First-principles data

Compound; Space group; Case; Functional; Result
Nb2Zr2HfN5; R3m; -; optB86b-vdW; average DOS within approximately ±0.2 eV of the Fermi level 0.356 states/eV per atom
LiZr2S4; C2/m; -3.6% biaxial strain in the (100) plane; r²SCAN; "average DOS within approximately ±0.2 eV of the Fermi level 0.281 states/eV per atom; total energy per atom referenced to zero strain 30.39 meV atom⁻¹; average in-plane stress (σ_xx + σ_yy)/2 (tensile > 0) -6.939 GPa"